Calculated properties

compound; case; method; remark; result
adsorbate-free α-Al₂O₃(0001); ligand transfer O* + Hacnac → O-H* + acnac* (acnac = 4-iminopent-2-en-2-olate), which hands acnac to a top Al atom (originally bonded to 3 O), surface unit cell of 1.37 nm²; HSE06-D3(BJ)//r2SCAN+rVV10; not checked against measurements; "adsorption energy E_ads prior to reaction, with negative values for exothermic adsorption -2.68 eV; reaction energy relative to the separated reactants -2.96 eV; energy change of reaction from isolated reactants to product, with the surface in its lowest-energy structure found -3.21 eV"
gaseous RuH3I(PF3)3; -; ωB97X-D3(BJ); a species has a lower, rearranged form; electric dipole moment 3.11 D
(0001) surface of AlN, three quarters of its topmost aluminum atoms capped by NH₂ and the remainder by NH₃, following adsorption of 4.0 HCl per square nanometer; surface unit cell of 1.00 nm²; RPBE//r2SCAN+rVV10; the polar slab has an unscreened field; vacuum level shift relative to the unmodified surface, referenced to the electrostatic potential deep in the slab 0.95 eV
silanol-terminated SiO₂ (α-cristobalite, (101) face) with 4.9 single ≡Si–OH sites per nm²; "O atom (in CoHO2; bonded to H and O) of the adsorbed product of the step O-Co(C5H5)* + H2O2 → O-Co(OOH)* + CpH (earlier: CoCp2 binds at O-H and loses Cp as CpH), adsorbed at an areal density of 0.61/nm²"; r2SCAN+rVV10; the product may have lower forms; "bond distance R(O–H) 0.97 Å; interatomic distance between bonded O atoms 1.47 Å; height along the surface normal, measured from the adsorbate-free slab's topmost heavy atom 0.7 Å"
wurtzite ZnO co-doped with Na (8.33% of cation sites) and Sc (8.33% of cation sites); no applied stress, one SQS realization with cell contents Zn₄₀Na₄Sc₄O₄₈; r2SCAN+rVV10; not checked against measurements; c-axis longitudinal speed of sound under open-circuit conditions 6.00 km s⁻¹
wurtzite-type Al₀.₆₇Sc₀.₃₃N containing 4.17 at.% substitutional arsenic on an anion basis; zero stress, single Al₃₂Sc₁₆N₄₆As₂ SQS, homogeneous polarization switching via the nonpolar h-BN-like phase; HSE06 on r2SCAN+rVV10 geometries; not checked against measurements; ferroelectric switching barrier 152.9 meV per formula unit
H2O adsorbed on Rh(111) precovered with 1.9 (MeCp) per nm²; 1.57 nm² cell; rev-vdW-DF2; -; "q_Bader(ads) -0.07 e; adsorbate-induced work function change 0.18 eV; highest adsorbate normal-mode frequency (harmonic approximation) 3695 cm⁻¹"
amorphous InGaO_x (In/Ga = 1/5); "O atom (bonded to 2 In and 1 Ga; 3.44 Å from the defect) at interstitial H (charge +1; as a hydroxyl; nearest metals Ga at 2.5 Å, Ga at 2.6 Å, In at 2.8 Å, Ga at 2.8 Å and In at 2.9 Å)"; DFT (r2SCAN); "such values missed their lab check; a learned potential made the glass"; "electric quadrupole coupling constant C_Q of the O-17 nucleus 5.68 MHz; asymmetry parameter of the nuclear quadrupole interaction 0.46"